First-principles data

r2SCAN predicts that ZrAlSi (zirconium aluminum silicide) (Cmcm, orthorhombic) has a bulk elastic modulus of 132 GPa. r2SCAN predicts that the La-Mg-Pd-Ga compound LaMgPdGa₂ (Imm2, orthorhombic) has a 4s orbital population per Ga atom (occupied states) of 1.2, an EF-referenced center of mass of the occupied Ga 4s partial DOS of -6.29 eV, a 4p orbital population per Ga atom (occupied states) of 2.4 and an EF-referenced center of mass of the occupied Ga 4p partial DOS of -2.33 eV.